Simulation summary

Compound & Symmetry & Functional & Result \\
\hline
AlTi$_2$(21$\bar{3}$0) surface & P6$_3$/mmc & DFT-r2SCAN & γ$_{surf}$ 2.21 J/m² \\
Ga$_4$Ag$_8$Sr & I4/mmm & the RPA on the volume (on r2SCAN's orbitals) & V$_0$ (RPA) 18.98 Å³/atom \\